Compound & System & Method & d(O_ads–Mo_surf), shortest [Å] & d(C_ads–Mo_surf), shortest [Å] & Longest O–C bond in the adsorbed species [Å] & d(C–H) in the adsorbate [Å] & d(O–H) in the adsorbate [Å] \\
\hline
HCOOH adsorbed on Mo(110) precovered with 7.1 CO per nm² & 1.12 nm² cell & rev-vdW-DF2 & 2.09 & 2.40 & 1.44 & 1.10 & 1.00 \\